Crystal, Space group, Functional, Result
monoclinic ordered Y₃RhTe₁.₅S₀.₅, C2/m, r2SCAN+rVV10, shortest Y–Rh bond length 2.76 Å; shortest Y–S bond length 2.86 Å; shortest Y–Te bond length 3.10 Å
MgNi7As2, I4/mmm, DFT (r2SCAN), cell volume per atom 12.6 Å3/atom